compound; symmetry; case; theory; result
tetragonal ZrVAl; No. 99; -; r2SCAN; states at the Fermi level 0.60 per eV per atom
monoclinic Pd8Cu2Au3; No. 10; -; r2SCAN; states at the Fermi level 1.03 per eV per atom
Y2Ga9Sn; P4/mmm; -; r2SCAN; "absorption of a small sphere in water (400 to 700 nm) 7.0 μm²/μm³; absorption of a small sphere in water (700 to 1350 nm) 1.7 μm²/μm³"
monoclinic C5H7N3O2S; No. 14; -; r2SCAN+rVV10; energy of formation -0.30 eV/atom
tetragonal Rb2PBr5; No. 107; -; r2SCAN+rVV10; volume 34.2 Å³/atom
monoclinic HgPoI; No. 12; -; r2SCAN+rVV10; volume 38.4 Å³/atom
tetragonal SnSbO4; No. 109; Mössbauer hyperfine parameters of 121Sb; r2SCAN; "isomer shift against InSb (Sb) -2.00 mm/s; quadrupole coupling (Sb) -2.72 mm/s; field gradient Vzz (Sb) 6.20 ×10²¹ V/m²; field gradient's asymmetry (Sb) 0.02"
monoclinic MnVO4; No. 12; -; r2SCAN+U; "field gradient Vzz (Mn) -0.52 ×10²¹ V/m²; field gradient's asymmetry (Mn) 0.54; quadrupole coupling size (Mn) 4.14 MHz; highest NQR line (Mn) 1.18 MHz; field gradient Vzz (V) -3.60 ×10²¹ V/m²; field gradient's asymmetry (V) 0.07"